crystal; symmetry; case; functional; result
RbNaNb2Se4; P-3m1, trigonal; -; r2SCAN+rVV10; mean atomic volume 21.9 Å³ per atom
Sc3Ru4Sn; R3, rhombohedral; -; r2SCAN; magnetic moment per atom 0.00 μB per atom
KCuTe2Se2; P21; -; r2SCAN; magnetic moment per atom 0.00 μB per atom
LiPdBe4; F-43m, cubic; -; r2SCAN; bulk modulus B_0 119 GPa
GeWO4; P2_13, cubic; -; r2SCAN+U; mean atomic volume 16.2 Å³ per atom
Ta2O3Br3; Pmmm, orthorhombic; -; HSE06; E_form -2.06 eV atom⁻¹
post-perovskite CaPtO3; -; -; r2SCAN; magnetic moment per atom 0.00 μB per atom
RuP4 (ruthenium tetraphosphide); P4_12_12, tetragonal; temperature: 600, grain: 50; r2SCAN; lattice contribution to the c-axis thermal conductivity at 600 K from Boltzmann transport theory at the r2SCAN level 7.25 W m-1 K-1